β-Si3N4, Re-on-Si substitution (Re_Si), charge 0, spin 1/2, about Cs symmetry, nucleus: Si with 4 N at 1.72 to 1.73 Å, 5.28 Å from the atom with the most spin, mean of 2 alike / r2SCAN on HSE06 geometries (remark: the isotropic part lacks core polarization) / ²⁹Si isotropic hf coupling (Axx + Ayy + Azz)/3: -3.04 MHz / ²⁹Si anisotropic hyperfine parameter b (with A∥ = a + 2b): -0.32 MHz
[Cu(C4H4O4)(H2O)]− in water, distorted T-shaped, singlet, ligand bound by 2 carboxyl O; ligand, in any protonation state: succinate / ωB97M-V/SMD//B3LYP-D4 with no outer waters / smallest Wiberg bond index for carboxy O atoms bound to Cu: 0.08 / WBI_max for Cu–O(carboxyl): 0.21 / Cu–O(H2O) WBI: 0.16